Computed values

TiTa5W5B2 (space group Amm2, orthorhombic), (1 0 6) surface by DFT-r2SCAN → surface energy 3.60 J/m²
trifluorophosphine (space group P63mc, hexagonal), (20-23) surface by r2SCAN+rVV10 → surface energy 0.13 J/m²
ZnIn2SnAs4 (space group I-4, tetragonal), (1 0 0) surface by r2SCAN+rVV10 → surface energy 0.89 J/m²
NaAlTi7O16 (space group Pmm2, orthorhombic), (0 1 0) surface by DFT-r2SCAN (remark: perhaps lowered by a distortion) → surface energy 0.37 J/m²